First-principles data

Q: What does PET-OMat-S (machine-learned potential) give for YScGe in P4/nmm?
A: The single-crystal elastic constant C44 is 43.04 GPa, the Poisson's ratio νH in the Hill approximation is 0.233, the longitudinal sound velocity vl (polycrystalline) is 5.094 km s⁻¹, the isotropic aggregate VS is 3.006 km s⁻¹ and the elastic-constant Debye temperature TD is 346.9 K.

Q: What does HSE give for orthorhombic Al1 Zr1 in Cmcm (fixed ZrSi cell) (remark: without LO-TO splitting)?
A: The highest Γ-point phonon frequency is 479 1/cm.